Simulation summary

With HSE06, we obtain for Tc on Sn's site in rutile SnO2 [P42/mnm] (charge +2, spin 1/2, about D2h symmetry, nucleus: Tc with 6 O at 1.89 to 1.93 Å, part of the defect and with the most spin) (remark: transition-metal guests' couplings missed their lab check; the orbital term is left out, and may be large) an isotropic ⁹⁹Tc hyperfine coupling a of -280 MHz and an axial ⁹⁹Tc hyperfine coupling b (A∥ = a + 2b) of -137 MHz. With HSE06, we obtain for Tc on Ga's site in InGaZnO4 [P2/m] (Ga and Zn ordered in rows, charge 0, spin 2, about Cs symmetry, nucleus: Tc with 5 O at 2.00 to 2.20 Å, part of the defect and with the most spin) (remark: transition-metal guests' couplings missed their lab check; the orbital term is left out, and may be large) an isotropic ⁹⁹Tc hyperfine coupling a of -237 MHz and an axial ⁹⁹Tc hyperfine coupling b (A∥ = a + 2b) of -28.2 MHz. Calculations on a technetium atom occupying a titanium lattice site (TcTi) in tetragonal TiSrO3 [I4/mcm] (charge -1, spin 1, about C2h symmetry, nucleus: Tc with 6 O at 1.98 to 2.02 Å, part of the defect and with the most spin) with DD-PBE0 on HSE06 geometries (remark: transition-metal guests' couplings missed their lab check; some of the distortion may be the host's own; the orbital term is left out, and may be large) yield an isotropic ⁹⁹Tc hyperfine coupling a of -367 MHz and an axial ⁹⁹Tc hyperfine coupling b (A∥ = a + 2b) of 40.7 MHz.